| Crystal | Symmetry | Theory | Remark | Result |
|---|---|---|---|---|
| Ba₃ZnIrO₆ | C2/c | r²SCAN | In frozen waves, with the same functional and other k-points, the mode nearest to the one at 584 cm⁻¹ lies at 546, so that frequency is doubtful | pressure derivative of the highest mode frequency 5.3 cm-1/GPa; γi of the highest-frequency mode 0.82; minimum mode Grüneisen parameter for frequencies at or above 50 cm-1 -5.2; bulk modulus 95 GPa |
| Pb₂BiAuTe₂S₃ | Pmmn | r2SCAN+rVV10 | - | Pb-projected ⟨ωph⟩ 55 cm⁻¹; Bi-projected ⟨ωph⟩ 70 cm⁻¹; Au-projected ⟨ωph⟩ 95 cm⁻¹; Te-projected ⟨ωph⟩ 98 cm⁻¹; S-projected ⟨ωph⟩ 196 cm⁻¹ |